DFT results

Formula  Symmetry  Case  Functional  Remark  Result
molybdenum (Mo)  Im-3m  substitutional-interstitial Mn-O pair (Mn on the Mo site), supercell size: 108 sites  RPBE on rescaled r²SCAN geometries  not checked against measurements; the functionals find different magnetic states  binding energy E_b in the most energetically favorable arrangement identified (positive values indicate attraction) 0.797 eV
ruthenium (Ru)  P6_3/mmc  Cu on one Ru site paired with Cl displaced from the center of a second, vacant Ru site, supercell of 96 sites, pair distance 2.81 Å, ideal sites 2.71 Å apart, 1 shared host neighbour, Cl with 3 neighbouring Ru  PBEsol on rescaled r²SCAN geometries  the same calculation in r2SCAN missed its lab check on indium's pairs in Cu and Ag; may include binding to the vacancy beside Cl  E_bind (> 0 attractive, < 0 repulsive) 0.318 eV
copper (Cu)  Fm-3m  substitutional-interstitial Ir-H pair (Ir on the Cu site), separated by 3.20 Å, 3 host atoms adjacent to both, 6 Cu around H, 108-site supercell  r2SCAN meta-GGA  not checked against measurements  E_bind (> 0 attractive, < 0 repulsive) -0.063 eV